P-decorated (10-13)[1-210] symmetric tilt grain boundary in hcp Ru, substituting for Ru, 2.25 solute atoms per nm²; PBEsol + Landauer transport (remark: the same calculation in r2SCAN missed its lab check on pure metals' clean boundaries; may not be converged); segregation-induced change in GB specific resistance: 0.137 fΩ m²; RA: 0.458 fΩ m²; mean electron reflectivity: 44.4 %; Landauer conductance per unit area: 0.9710 ×10¹⁵ S/m²
amorphous HfO2 with 6.7 OH per 100 Å² of surface, bis(2,4-dimethylpentadienyl)ruthenium adsorbed, 1.19 nm² cell, gas at 10 Pa; transition-state theory on rev-vdW-DF2//r2SCAN+rVV10 (remark: not checked against measurements; one patch of a glass that a learned potential made); log10 θeq of the intact molecule at 250 °C, neglecting reactions: -3.3